Computed values

Formula; Space group; System; Theory; Isotropic ⁹Be HFCC a_iso [MHz]; ⁹Be anisotropic hyperfine parameter b (A∥ = a + 2b) [MHz]; e²qQ/h (⁹Be) [MHz]; Spin density integrated over the atom's Voronoi cell [electrons]
β-Ga2O3; C2/m, No. 12; complex of a Cl atom occupying an O lattice site and a Be atom occupying a Ga lattice site, charge +1, spin 1/2, on the Ga site with 4 O at a mean 1.84 Å and the O site with 3 Ga at a mean 1.91 Å, about C1 symmetry, nucleus: Be with 3 O at 1.57 to 1.68 Å and 1 Cl at 2.15 Å, part of the defect, 1.68 Å from the atom with the most spin; PBEsol on HSE06 geometries; 2.12; -0.84; 1.40; -0.004